Simulation summary

| Compound | Symmetry | System | Functional | Result |
|---|---|---|---|---|
| La3O | I4/mmm | no spin | r²SCAN | ρ$_{calc}$ 6.57 g/cm^3; atomization energy per atom 5.13 eV per atom; DOS(E$_F$) 1.199 per eV per atom |
| Mg$_2$AlB$_5$ | R$\bar{3}$m | - | r²SCAN | ρ$_{calc}$ 2.76 g/cm^3; energy relative to the most stable decomposition products 9 meV atom⁻¹; atomization energy per atom 4.90 eV per atom; DOS(E$_F$) 0.20 per eV per atom |
| Na$_2$CuP | Pnma | - | r²SCAN | ρ$_{calc}$ 2.65 g/cm^3; atomization energy per atom 2.77 eV per atom |
| Heusler ScPd2Sn | Fm-3m | - | r²SCAN | ρ$_{calc}$ 8.94 g/cm^3; energy relative to the most stable decomposition products -36 meV atom⁻¹; atomization energy per atom 4.76 eV per atom; DOS(E$_F$) 0.42 per eV per atom |
| In$_2$SnO$_4$ | Fd$\bar{3}$m | - | r²SCAN | ρ$_{calc}$ 6.60 g/cm^3; energy relative to the most stable decomposition products 157 meV atom⁻¹; atomization energy per atom 4.34 eV per atom |
| Mg$_5$Zr$_2$Rh$_3$ | P4/mmm | - | r²SCAN | ρ$_{calc}$ 5.33 g/cm^3; energy relative to the most stable decomposition products 27 meV atom⁻¹; atomization energy per atom 4.11 eV per atom; DOS(E$_F$) 0.49 per eV per atom |
| BaCoGaGe$_2$ | I4mm | - | r²SCAN | ρ$_{calc}$ 6.59 g/cm^3; energy relative to the most stable decomposition products 160 meV atom⁻¹; atomization energy per atom 3.77 eV per atom; DOS(E$_F$) 0.57 per eV per atom |
| Cs3Zn3BiP2 | Cmcm | - | LAK | ρ$_{calc}$ 4.82 g/cm^3 |
| Mg5Cu4Ge | P321 | - | r²SCAN | ρ$_{calc}$ 4.62 g/cm^3; energy relative to the most stable decomposition products 58 meV atom⁻¹; atomization energy per atom 2.93 eV per atom; DOS(E$_F$) 0.19 per eV per atom |
| SrNd2Ga2O7 | Cc | - | r²SCAN | ρ$_{calc}$ 6.96 g/cm^3 |
| CuCo$_4$Rh$_2$Te$_{12}$ | C2/m | - | r²SCAN+rVV10 | ρ$_{calc}$ 7.99 g/cm^3; energy relative to the most stable decomposition products 33 meV atom⁻¹; atomization energy per atom 3.71 eV per atom; DOS(E$_F$) 0.45 per eV per atom |
| LiMgMn2Te4 | I-4 | - | r²SCAN | ρ$_{calc}$ 4.28 g/cm^3; energy relative to the most stable decomposition products 83 meV atom⁻¹; atomization energy per atom 3.06 eV per atom; DOS(E$_F$) 0.43 per eV per atom |